{"formula": "monoclinic Fe₂Ni₃", "sg": "C2/m", "case": "(100) surface, 10.6 Å film", "xc": "DFT (r2SCAN)", "mean density of states in a window of roughly ±0.2 eV centred on EF [states/eV per atom]": 0.811, "electron spin polarization in an energy window around EF [%]": -68.88, "maximum atom-resolved spin moment [Bohr magnetons]": 3.048}
{"formula": "trigonal ordered Sn₀.₅Si₄.₅C", "sg": "P3", "xc": "DFT (PBE)", "formation energy per atom [eV/atom]": 0.1}
{"formula": "rhombohedral zinc silicon nitride", "sg": "R-3m", "case": "(11-20) surface, 4.2 Å film", "xc": "DFT (PBE)", "remark": "doubtful: it includes the strain energy of another functional's geometry", "γ_surf [J/m²]": 2.2}
{"formula": "orthorhombic germanium monosulfide", "sg": "Pnma", "xc": "rev-vdW-DF2", "theoretical band gap [eV]": 1.1, "observed": "band gap 1.8 eV (300 K)"}
{"formula": "tetragonal Ga₂AlNAs₂", "sg": "I-4m2", "case": "(100) surface, 3.7 Å film", "xc": "DFT-LDA", "CBM depth below vacuum [eV]": 4.5}
{"formula": "trigonal MgCdZn₂S₄", "sg": "P3m1", "case": "(11-20) surface, 9.8 Å film", "xc": "DFT (PBE)", "CBM depth below vacuum [eV]": 3.5}
{"formula": "orthorhombic ZrPtGe₂", "sg": "Pmn2₁", "case": "(100) surface, 8.2 Å film", "xc": "DFT (PBEsol)", "average nearest-neighbour interatomic distance [Å]": 2.591, "z_max − z_min of the slab's atomic positions [Å]": 6.457, "min. internuclear distance [Å]": 2.480}
{"formula": "BeZn3S4", "sg": "P-43m", "xc": "hybrid DFT (HSE06)", "theoretical band gap [eV]": 3.9}
{"formula": "cubic tin monophosphide", "case": "Bi_{Sn} defect, 1 in 16", "xc": "DFT (PBEsol)", "mean density of states in a window of roughly ±0.4 eV centred on EF [states/eV per atom]": 0.331}
{"formula": "MgCd2ZnS4", "sg": "P3m1", "case": "(11-20) surface, 4.0 Å film", "xc": "DFT (PBEsol)", "average nearest-neighbour interatomic distance [Å]": 2.354, "z_max − z_min of the slab's atomic positions [Å]": 2.530, "min. internuclear distance [Å]": 2.247}
{"formula": "LaNbN2Cl2", "sg": "R3m", "case": "sheet, 2 layers", "xc": "PBE+D3(BJ)", "remark": "doubtful", "ionisation energy [eV]": 7.0}
{"formula": "cubic yttrium oxide", "case": "V_{Y}[0] defect (site 2 of 2), 40-atom cell", "xc": "DFT-LDA", "total magnetic moment per cell [Bohr magnetons]": 3, "maximum atom-resolved spin moment [Bohr magnetons]": 0.248}